Task: estimate the r2SCAN+rVV10 on rescaled r2SCAN geometries result for one F atom captured by the Ti monovacancy in titanium silicide (Ti5Si3) (space group P6_3/mcm) (F at V_Ti, lowest-energy of the inequivalent Ti sites, CN = 5 Ti, E_f of V_Ti included, μ_F from HF releasing H2, μ_Ti from pure Ti) (remark: not checked against measurements; a site further from the vacancy may bind it more).
Answer: solution energy without ZPE correction 1.55 eV and ZPE-corrected solution energy (ZPE from r2SCAN) 1.48 eV